Relaxed structures from a DFT study of interstitial O near the interface of Al2O3 on Ge(001)

They can include metastable forms and reference structures, such as a clean host or a free molecule. Learned potentials proposed many of the starting structures, and made any amorphous part.

A periodic cell (Al52Ge96H4O91), relaxed in r2SCAN:
243
Lattice="11.3521 0 0 0 11.3521 0 0.9681 0.4424 29.8057" pbc="T T T"
O 8.485 8.638 0.053
Ge 4.072 4.446 0.305
Ge 5.028 10.574 0.428
Ge 2.035 1.894 0.512
Ge 10.597 4.825 0.617
Ge 7.592 1.325 0.739
O 5.607 3.79 0.799
Ge 1.055 6.511 0.759
Ge 7.421 7.317 0.791
Ge 9.865 9.586 0.849
Ge 3.353 0.294 1.893
Ge 0.271 2.992 1.877
Ge 5.831 8.743 1.925
Ge 6.284 2.831 2.146
Ge 2.963 5.749 2.056
Ge 8.892 5.793 2.084
Ge 0.267 8.425 2.054
Ge 8.832 11.284 2.211
Ge 1.784 10.088 3.219
Ge 4.496 7.222 3.335
Ge 10.306 1.501 3.39
Ge 4.64 1.578 3.502
Ge 1.7 4.228 3.49
Ge 7.491 4.408 3.518
Ge 7.319 9.934 3.537
Ge 10.195 7.204 3.605
Ge 0.394 0.1 4.783
Ge 5.967 5.831 4.81
Ge 3.104 8.647 4.77
Ge 5.988 0.099 4.904
Ge 3.168 2.919 4.917
Ge 8.895 2.926 4.868
Ge 0.306 5.723 4.886
Ge 8.78 8.614 4.975
Ge 1.712 7.215 6.242
Ge 1.754 1.489 6.304
Ge 7.433 1.525 6.284
Ge 10.271 4.331 6.32
Ge 4.571 4.405 6.263
Ge 7.365 7.182 6.331
Ge 4.538 10.024 6.254
Ge 10.265 10.08 6.25
Ge 8.858 0.127 7.702
Ge 0.331 2.926 7.714
Ge 5.992 2.965 7.671
Ge 3.147 5.814 7.675
Ge 8.822 5.754 7.698
Ge 0.289 8.624 7.669
Ge 5.957 8.64 7.699
Ge 3.163 11.427 7.706
Ge 4.58 1.528 9.107
Ge 10.254 1.543 9.134
Ge 1.739 4.38 9.112
Ge 7.416 4.352 9.109
Ge 4.548 7.227 9.104
Ge 10.224 7.202 9.116
Ge 1.712 10.033 9.086
Ge 7.404 10.057 9.105
Ge 3.122 2.921 10.522
Ge 8.818 2.947 10.541
Ge 6 5.809 10.467
Ge 11.668 5.799 10.543
Ge 3.11 8.628 10.501
Ge 8.801 8.629 10.534
Ge 6.027 11.504 10.547
Ge 11.688 11.472 10.503
Ge 4.58 4.383 11.827
Ge 10.263 4.338 11.948
Ge 4.521 10.071 11.869
Ge 10.241 10.1 11.886
Ge 1.701 1.51 12.002
Ge 7.45 1.553 12.023
Ge 7.36 7.202 11.954
Ge 1.71 7.262 11.975
Ge 5.95 3.037 13.313
Ge 3.189 5.772 13.251
Ge 8.841 5.775 13.321
Ge 5.881 8.665 13.298
Ge 11.635 8.759 13.352
Ge 3.153 11.426 13.392
Ge 8.965 11.504 13.414
Ge 11.566 2.859 13.45
Ge 1.81 4.313 14.63
Ge 7.364 10.091 14.6
Ge 4.66 1.491 14.725
Ge 4.479 7.212 14.747
Ge 10.201 7.304 14.683
Ge 7.457 4.335 14.773
Ge 1.643 10.16 14.912
Ge 10.131 1.63 15.138
Ge 11.773 5.88 15.826
Ge 6.464 0.5 15.976
Ge 6.266 6.072 15.983
Ge 8.568 8.581 16.026
Ge 3.115 2.797 16.092
Ge 2.779 8.369 16.14
Ge 7.939 2.489 16.356
Ge 0.568 0.455 16.555
O 7.472 7.249 16.673
O 1.496 7.071 16.814
H 11.05 5.186 16.993
O 1.771 1.921 17.076
O 6.375 3.167 17.359
O 3.586 9.142 17.449
O 9.109 9.51 17.376
H 5.963 11.53 17.372
O 3.581 3.566 17.631
O 5.768 5.872 17.71
O 8.705 2.348 18.038
O 11.693 11.031 18.079
O 6.476 9.173 18.182
Al 5.242 4.244 18.378
Al 6.594 7.368 18.538
Al 1.836 3.165 18.552
Al 0.995 6.787 18.579
Al 4.781 9.2 18.673
O 1.682 5.11 18.788
Al 7.047 2.442 18.957
O 11.405 3.079 18.959
Al 8.344 9.389 18.98
O 5.769 1.312 19.196
O 1.264 8.362 19.17
O 10.752 6.237 19.319
O 8.133 7.596 19.386
Al 11.685 9.81 19.376
Al 9.863 2.241 19.517
O 5.053 7.706 19.568
O 6.609 3.982 19.72
O 4.36 4.798 19.808
O 10.055 9.188 19.836
O 4.447 10.432 19.897
Al 11.194 4.601 20.009
O 7.699 10.682 20.03
O 2.482 3.027 20.205
Al 6.016 11.325 20.191
O 8.101 1.912 20.324
Al 2.703 4.946 20.309
Al 9.787 7.457 20.322
O 10.252 0.724 20.548
O 9.757 3.767 20.654
O 1.339 10.735 20.684
Al 5.615 4.457 21.117
O 2.944 6.6 21.057
Al 3.081 10.52 21.053
Al 8.532 0.344 21.335
O 1.056 4.974 21.258
Al 4.508 7.528 21.258
Al 8.391 3.154 21.576
Al 11.602 0.474 21.654
O 5.648 6.157 21.681
O 11.173 7.394 21.726
O 8.777 6.99 21.8
Al 2.682 2.424 21.861
Al 1.394 6.611 21.923
O 3.429 0.695 21.989
O 4.553 3.328 22.037
O 3.493 9.039 21.971
O 6.257 11.571 21.963
O 6.247 8.556 22.089
Al 7.071 7.019 22.25
O 0.945 1.929 22.333
O 7.249 4.229 22.337
O 8.789 1.712 22.556
O 8.488 10.386 22.674
Al 4.894 0.658 23.018
Al 10.029 7.116 23.053
Al 6.746 9.917 23.093
O 11.252 10.939 23.164
O 2.556 3.291 23.489
O 1.764 6.64 23.572
Al 3.822 9.142 23.724
Al 4.275 3.508 23.771
O 5.088 10.441 23.836
O 7.392 6.473 23.92
Al 9.742 10.288 23.984
Al 0.884 2.73 24.083
Al 7.107 4.625 24.087
O 10.385 5.801 24.225
O 9.961 8.484 24.16
O 4.808 1.874 24.291
Al 8.843 1.861 24.264
O 4.419 7.657 24.287
O 10.268 2.913 24.431
O 5.295 4.805 24.49
O 7.34 2.768 24.597
O 2.557 10.051 24.641
Al 1.025 10.973 24.578
Al 12.144 5.941 24.736
O 7.111 9.184 24.823
O 8.978 11.61 25.007
O 1.315 1.285 25.092
O 0.85 4.254 25.226
Al 4.811 6.392 25.345
Al 7.608 7.523 25.323
Al 9.956 4.42 25.407
O 11.169 10.109 25.565
O 8.14 4.735 25.668
Al 10.689 8.275 25.914
Al 5.127 1.473 26.009
O 12.02 7.073 26.072
O 6.543 0.433 26.213
Al 7.299 3.271 26.323
Al 6.4 10.015 26.278
O 6.264 6.947 26.375
O 8.997 7.651 26.381
Al 3.201 10.151 26.372
O 3.692 0.609 26.463
O 3.669 5.8 26.554
Al 2.128 1.507 26.841
O 5.556 3.08 26.776
O 2.809 3.181 26.789
Al 8.373 11.717 26.761
O 4.851 9.638 26.938
O 8.424 2.177 27.03
Al 0.969 3.921 27.043
O 2.752 8.503 26.999
O 10.413 4.04 27.062
O 1.662 10.969 27.223
Al 2.143 6.791 27.275
O 7.889 9.978 27.339
Al 4.125 4.19 27.414
Al 11.227 10.582 27.416
O 11.954 2.227 27.537
O 9.983 0.44 27.553
O 10.658 8.924 27.628
Al 10.144 2.318 27.783
O 1.499 5.286 27.935
Al 8.937 8.631 27.936
Al 6.289 6.871 28.159
O 5.502 5.275 28.425
Al 3.887 8.634 28.457
O 7.954 7.324 28.845
H 5.535 10.596 28.864
O 2.582 1.302 28.974
O 2.719 7.262 28.993
Al 2.084 10.994 28.994
O 5.343 7.934 29.076
H 10.803 4.947 29.157
O 11.719 10.748 29.297
O 3.944 3.618 29.366
O 9.669 2.565 29.484
O 3.266 9.911 29.489
O 7.323 0.774 29.712

A periodic cell (Al52Ge96H4O91, charge -2), relaxed in r2SCAN:
243
Lattice="11.3521 0 0 0 11.3521 0 0.9681 0.4424 29.8057" pbc="T T T"
O 8.421 8.609 0.027
O 5.884 5.462 0.292
Ge 4.839 10.719 0.259
Ge 4.343 4.347 0.498
Ge 1.943 1.884 0.605
Ge 7.446 1.367 0.678
Ge 10.537 4.852 0.7
Ge 7.126 6.935 0.657
Ge 1.06 6.489 0.796
Ge 9.711 9.579 0.809
Ge 5.232 8.374 1.018
Ge 5.872 2.883 1.839
Ge 0.131 2.943 1.913
Ge 3.269 0.29 1.957
Ge 0.133 8.416 2.02
Ge 2.927 5.603 2.067
Ge 8.768 5.797 2.087
Ge 8.627 11.272 2.196
Ge 4.353 7.279 3.156
Ge 1.65 10.072 3.197
Ge 7.254 4.329 3.317
Ge 7.008 9.77 3.287
Ge 10.121 1.468 3.36
Ge 4.591 1.575 3.508
Ge 1.575 4.193 3.489
Ge 10.083 7.209 3.594
Ge 5.862 5.876 4.647
Ge 0.265 0.11 4.747
Ge 3.028 8.663 4.699
Ge 8.69 2.919 4.772
Ge 8.626 8.697 4.841
Ge 5.965 11.396 4.817
Ge 3.082 2.91 4.896
Ge 0.198 5.715 4.861
Ge 7.315 1.505 6.246
Ge 10.114 4.319 6.237
Ge 4.493 4.448 6.178
Ge 1.639 7.216 6.184
Ge 7.283 7.195 6.216
Ge 4.454 10.048 6.19
Ge 10.149 10.065 6.196
Ge 1.654 1.481 6.267
Ge 11.56 2.928 7.646
Ge 5.899 2.987 7.611
Ge 3.068 5.82 7.626
Ge 8.714 5.77 7.632
Ge 5.869 8.631 7.619
Ge 11.559 8.627 7.611
Ge 8.774 0.131 7.661
Ge 3.073 11.423 7.667
Ge 1.644 4.379 9.05
Ge 4.492 1.542 9.057
Ge 10.173 1.537 9.101
Ge 7.332 4.358 9.065
Ge 4.477 7.23 9.058
Ge 10.144 7.199 9.062
Ge 1.631 10.025 9.052
Ge 7.318 10.047 9.052
Ge 5.928 5.816 10.434
Ge 5.952 0.156 10.499
Ge 3.034 2.926 10.482
Ge 8.747 2.953 10.505
Ge 11.593 5.802 10.502
Ge 3.045 8.628 10.468
Ge 8.732 8.632 10.494
Ge 11.618 11.474 10.476
Ge 4.508 4.383 11.795
Ge 4.46 10.072 11.843
Ge 10.2 4.337 11.923
Ge 7.301 7.2 11.926
Ge 1.651 7.258 11.946
Ge 10.177 10.097 11.866
Ge 1.635 1.509 11.981
Ge 7.385 1.551 11.987
Ge 3.133 5.771 13.237
Ge 5.896 3.043 13.285
Ge 8.784 5.774 13.304
Ge 5.832 8.668 13.278
Ge 11.588 8.759 13.336
Ge 11.512 2.863 13.442
Ge 3.103 11.431 13.374
Ge 8.902 11.504 13.399
Ge 1.768 4.309 14.633
Ge 7.312 10.085 14.6
Ge 4.622 1.493 14.706
Ge 4.447 7.199 14.736
Ge 10.159 7.298 14.668
Ge 7.422 4.312 14.765
Ge 1.616 10.15 14.91
Ge 10.099 1.612 15.14
Ge 11.737 5.885 15.828
Ge 6.419 0.499 15.976
Ge 6.242 6.059 15.984
Ge 8.538 8.579 16.02
Ge 3.095 2.798 16.096
Ge 2.769 8.363 16.148
Ge 7.931 2.465 16.377
Ge 0.558 0.44 16.569
O 7.453 7.237 16.675
O 1.473 7.064 16.822
H 11.021 5.197 17.005
O 1.767 1.912 17.095
O 6.396 3.146 17.384
O 9.105 9.493 17.372
H 5.891 11.52 17.36
O 3.597 9.111 17.464
O 3.591 3.546 17.642
O 5.765 5.856 17.72
O 8.72 2.321 18.07
O 11.715 11.001 18.092
O 6.488 9.159 18.199
Al 5.263 4.225 18.401
Al 6.608 7.351 18.548
Al 1.859 3.148 18.58
Al 1.001 6.763 18.59
Al 4.794 9.181 18.692
O 1.709 5.096 18.809
Al 7.077 2.425 18.995
O 11.429 3.063 18.993
Al 8.368 9.371 18.99
O 5.806 1.285 19.219
O 1.286 8.332 19.192
O 10.764 6.205 19.332
O 8.153 7.575 19.392
Al 11.717 9.789 19.399
Al 9.883 2.218 19.556
O 5.076 7.689 19.589
O 6.626 3.971 19.725
O 4.386 4.772 19.837
O 10.081 9.16 19.834
O 4.477 10.408 19.925
Al 11.22 4.582 20.046
O 7.734 10.662 20.046
O 2.517 3.013 20.232
Al 6.051 11.302 20.22
Al 2.731 4.935 20.335
Al 9.803 7.433 20.339
O 8.126 1.903 20.376
O 10.285 0.701 20.57
O 9.795 3.742 20.701
O 1.384 10.717 20.701
Al 5.657 4.432 21.147
O 2.984 6.586 21.081
Al 3.124 10.498 21.1
O 1.09 4.972 21.283
Al 4.555 7.512 21.29
Al 8.537 11.668 21.389
Al 8.449 3.118 21.649
Al 11.648 0.469 21.672
O 5.68 6.134 21.705
O 11.196 7.373 21.707
O 8.805 6.97 21.832
Al 2.757 2.406 21.891
Al 1.427 6.621 21.93
O 3.496 0.671 22.021
O 3.535 9.012 22.01
O 6.328 11.573 21.981
O 4.61 3.294 22.078
O 6.286 8.521 22.113
O 1.013 1.913 22.348
O 7.294 4.232 22.334
Al 7.101 6.98 22.307
O 8.874 1.669 22.603
O 8.528 10.328 22.7
Al 4.969 0.632 23.061
Al 10.083 7.097 23.067
Al 6.802 9.838 23.169
O 11.328 10.928 23.179
O 2.619 3.274 23.514
O 1.767 6.711 23.583
Al 4.338 3.463 23.837
Al 3.881 9.101 23.77
O 5.151 10.398 23.843
O 7.415 6.443 23.976
Al 9.827 10.253 23.978
Al 0.956 2.709 24.114
Al 7.146 4.599 24.105
O 10.1 8.475 24.14
O 10.457 5.776 24.224
O 4.866 1.831 24.341
Al 8.933 1.838 24.328
O 4.495 7.622 24.335
O 10.362 2.905 24.443
O 7.425 2.777 24.532
O 5.339 4.778 24.528
Al 1.093 10.97 24.61
Al 0.86 5.928 24.749
O 2.631 10.051 24.668
O 7.122 9.079 24.878
O 9.068 11.549 24.993
O 1.39 1.276 25.128
O 0.941 4.249 25.24
Al 10.011 4.415 25.416
Al 4.853 6.348 25.423
Al 7.611 7.419 25.453
O 11.251 10.092 25.588
O 8.214 4.717 25.672
Al 10.742 8.267 25.924
Al 5.234 1.462 26.089
O 12.044 7.007 26.131
O 6.62 11.698 26.173
Al 7.386 3.22 26.288
O 9.085 7.663 26.346
Al 6.455 9.947 26.33
Al 3.255 10.179 26.406
O 3.774 0.596 26.523
O 3.558 5.922 26.512
O 6.274 6.829 26.53
Al 8.446 11.647 26.734
O 8.62 2.129 26.801
O 5.793 2.93 26.841
Al 2.21 1.493 26.946
O 2.842 3.17 26.857
Al 1.001 3.878 27.043
O 2.728 8.566 27.036
O 4.889 9.566 26.985
O 10.504 4.073 27.074
Al 2.147 6.862 27.271
O 7.958 9.954 27.338
O 1.719 10.979 27.266
Al 11.293 10.557 27.455
O 11.975 2.202 27.557
O 10.755 8.888 27.636
O 10.025 11.74 27.59
Al 10.183 2.279 27.777
Al 3.554 4.509 27.805
O 1.772 5.168 27.976
Al 9.029 8.649 27.988
Al 6.329 6.638 28.405
O 5.119 5.266 28.517
Al 3.894 8.639 28.463
O 8.024 7.337 28.635
H 5.209 11.153 28.676
O 2.575 1.28 29.023
O 2.727 7.269 29
Al 2.094 10.968 29.06
H 10.883 5.006 29.153
O 5.399 8.002 29.209
O 11.737 10.71 29.325
O 9.537 2.584 29.404
O 3.31 9.896 29.529
O 7.304 0.705 29.608
O 3.765 3.661 29.588

A periodic cell (Al52Ge96H4O91, charge -2), relaxed in r2SCAN:
243
Lattice="11.3521 0 0 0 11.3521 0 0.9681 0.4424 29.8057" pbc="T T T"
Ge 4.77 3.875 0.118
O 8.542 8.749 0.076
Ge 5.095 10.574 0.425
Ge 2.176 2.014 0.462
Ge 7.606 1.317 0.688
Ge 10.615 4.878 0.733
Ge 1.086 6.547 0.777
Ge 7.472 7.442 0.842
Ge 9.933 9.669 0.88
O 4.376 5.15 1.271
Ge 3.353 0.292 1.821
Ge 6.112 2.795 1.911
Ge 0.345 3.014 1.858
Ge 5.85 8.804 1.997
Ge 8.862 5.844 2.094
Ge 3.012 5.904 2.127
Ge 0.28 8.451 2.094
Ge 8.868 11.362 2.223
Ge 1.776 10.139 3.245
Ge 7.332 4.416 3.341
Ge 10.32 1.592 3.39
Ge 4.453 7.375 3.441
Ge 4.617 1.574 3.457
Ge 1.719 4.318 3.486
Ge 10.182 7.234 3.628
Ge 7.346 10.013 3.557
Ge 0.363 0.145 4.779
Ge 8.78 2.979 4.764
Ge 5.916 5.859 4.767
Ge 3.054 8.743 4.849
Ge 5.976 0.151 4.909
Ge 3.164 2.954 4.883
Ge 0.289 5.756 4.903
Ge 8.772 8.655 4.99
Ge 1.74 1.532 6.29
Ge 7.417 1.583 6.279
Ge 4.557 4.43 6.253
Ge 10.183 4.363 6.266
Ge 7.334 7.197 6.305
Ge 1.693 7.251 6.273
Ge 4.515 10.096 6.287
Ge 10.259 10.12 6.267
Ge 3.134 0.133 7.734
Ge 8.819 0.151 7.687
Ge 0.267 2.956 7.673
Ge 5.952 2.985 7.667
Ge 3.11 5.809 7.663
Ge 8.784 5.785 7.697
Ge 0.254 8.641 7.679
Ge 5.926 8.658 7.691
Ge 4.552 1.572 9.134
Ge 10.222 1.556 9.124
Ge 1.689 4.396 9.098
Ge 7.376 4.372 9.107
Ge 4.51 7.23 9.091
Ge 10.191 7.227 9.126
Ge 1.678 10.056 9.091
Ge 7.375 10.078 9.102
Ge 3.049 2.925 10.517
Ge 8.782 2.956 10.536
Ge 5.955 5.819 10.469
Ge 11.622 5.802 10.539
Ge 3.074 8.633 10.496
Ge 8.752 8.635 10.532
Ge 5.983 11.506 10.545
Ge 11.647 11.486 10.513
Ge 4.522 4.385 11.821
Ge 4.484 10.073 11.874
Ge 10.194 10.104 11.893
Ge 1.659 1.521 12.023
Ge 7.41 1.553 12.02
Ge 10.225 4.341 11.956
Ge 7.319 7.211 11.957
Ge 1.67 7.263 11.974
Ge 5.904 3.038 13.307
Ge 3.138 5.764 13.263
Ge 8.778 5.758 13.312
Ge 5.823 8.643 13.294
Ge 11.593 8.755 13.36
Ge 3.098 11.411 13.384
Ge 8.908 11.496 13.432
Ge 11.5 2.842 13.463
Ge 1.753 4.296 14.639
Ge 7.296 10.069 14.604
Ge 4.615 1.477 14.708
Ge 10.15 7.28 14.669
Ge 7.44 4.292 14.789
Ge 4.441 7.193 14.762
Ge 1.628 10.137 14.931
Ge 10.094 1.608 15.173
Ge 11.695 5.843 15.832
Ge 6.386 0.465 15.988
Ge 6.228 6.028 15.975
Ge 8.521 8.555 16.009
Ge 3.069 2.772 16.087
Ge 2.732 8.322 16.158
Ge 7.92 2.416 16.37
Ge 0.538 0.405 16.57
O 7.43 7.217 16.677
O 1.412 7.029 16.839
H 10.973 5.148 17
O 1.745 1.882 17.098
H 5.806 11.439 17.337
O 6.357 3.121 17.386
O 9.083 9.468 17.367
O 3.535 9.076 17.49
O 3.553 3.531 17.638
O 5.742 5.83 17.713
O 8.688 2.3 18.074
O 11.697 10.973 18.102
O 6.459 9.14 18.192
Al 5.227 4.203 18.381
Al 6.585 7.327 18.517
Al 1.828 3.12 18.561
Al 0.957 6.734 18.585
Al 4.764 9.153 18.676
O 1.658 5.066 18.821
Al 7.036 2.411 18.981
O 11.398 3.034 18.987
Al 8.329 9.353 18.97
O 5.752 1.293 19.247
O 1.249 8.288 19.226
O 10.723 6.181 19.334
O 8.119 7.558 19.382
Al 11.684 9.752 19.387
Al 9.85 2.202 19.534
O 5.05 7.66 19.571
O 6.61 3.96 19.728
O 4.351 4.751 19.822
O 10.043 9.146 19.827
O 4.445 10.384 19.908
Al 11.194 4.557 20.032
O 7.698 10.647 20.028
O 2.478 2.992 20.221
Al 6.014 11.28 20.196
Al 2.695 4.906 20.329
Al 9.767 7.419 20.312
O 8.087 1.878 20.359
O 10.244 0.684 20.562
O 9.762 3.72 20.689
O 1.346 10.684 20.696
Al 5.616 4.415 21.124
O 2.954 6.553 21.083
Al 3.087 10.467 21.069
O 1.048 4.955 21.291
Al 4.519 7.482 21.259
Al 8.519 11.659 21.35
Al 11.606 0.43 21.65
Al 8.398 3.107 21.611
O 5.648 6.112 21.691
O 11.162 7.38 21.711
O 8.774 6.96 21.801
Al 2.723 2.376 21.864
Al 1.389 6.613 21.913
O 3.449 0.642 21.999
O 3.504 8.984 21.982
O 6.274 11.512 21.973
O 4.568 3.283 22.051
O 6.253 8.504 22.089
O 0.964 1.882 22.318
O 7.259 4.202 22.344
Al 7.071 6.965 22.262
O 8.795 1.66 22.586
O 8.499 10.331 22.671
Al 4.914 0.594 23.037
Al 10.032 7.102 23.043
Al 6.762 9.856 23.099
O 11.263 10.881 23.155
O 2.581 3.238 23.486
O 1.715 6.717 23.575
Al 3.845 9.069 23.737
Al 4.304 3.45 23.802
O 5.11 10.37 23.84
O 7.412 6.436 23.93
Al 0.9 2.683 24.044
Al 9.75 10.248 23.975
Al 7.124 4.577 24.102
O 10.383 5.783 24.211
O 9.989 8.45 24.174
O 4.849 1.819 24.288
Al 8.857 1.833 24.298
O 4.451 7.589 24.309
O 10.294 2.886 24.422
O 5.315 4.769 24.502
O 7.38 2.77 24.606
O 2.586 10.017 24.62
Al 1.044 10.909 24.558
Al 12.13 5.927 24.707
O 7.159 9.124 24.817
O 1.319 1.227 25.048
O 9.031 11.567 25.005
O 0.866 4.24 25.156
Al 7.681 7.472 25.343
Al 9.948 4.398 25.38
Al 4.923 6.358 25.386
O 11.222 10.058 25.585
O 8.176 4.728 25.668
Al 10.727 8.259 25.945
Al 5.198 1.454 26.029
O 12.017 6.976 26.126
O 6.597 11.719 26.175
Al 6.449 9.961 26.27
O 3.739 0.572 26.424
Al 7.311 3.281 26.379
O 6.361 6.898 26.401
O 9.06 7.641 26.415
Al 3.254 10.144 26.352
O 2.769 3.097 26.587
O 3.767 5.888 26.632
Al 2.149 1.439 26.765
O 5.65 2.963 26.797
Al 8.405 11.681 26.755
O 8.513 2.154 26.942
Al 0.927 3.834 26.935
O 2.773 8.495 26.916
O 4.893 9.588 26.913
O 10.465 4.05 27.035
Al 2.157 6.831 27.241
O 1.714 10.97 27.221
O 7.94 9.955 27.322
O 11.958 2.168 27.477
Al 3.492 4.356 27.518
Al 11.292 10.569 27.454
O 10.008 11.743 27.574
O 10.736 8.902 27.661
Al 10.165 2.276 27.767
O 1.803 5.084 27.821
Al 9.006 8.666 27.97
Al 6.471 6.76 28.206
Al 3.92 8.585 28.38
O 6.521 5.039 28.544
O 2.66 1.385 28.937
O 2.557 7.332 28.939
O 8.022 7.457 28.901
O 5.262 7.681 28.941
H 5.631 10.479 28.893
Al 2.184 11.057 28.998
O 4.09 3.824 29.184
H 11.001 5.085 29.157
O 11.813 10.788 29.31
O 9.677 2.584 29.439
O 3.352 9.912 29.384
O 7.408 0.72 29.61
